When hexagonal BaGe$_{3}$ (barium germanide) in #194 is calculated with DFT (PBEsol) (remark: doubtful), the DOS within ~0.2 eV of E$_{F}$ is 0.286 states/eV per atom.